Simulation summary

## interstitial N hopping along the (101) twin boundary in C54-type TiSi2, a shortest, c longest
r2SCAN results
remark: not checked against measurements
point-defect segregation energy from bulk TiSi2 (negative if exothermic): -0.47 eV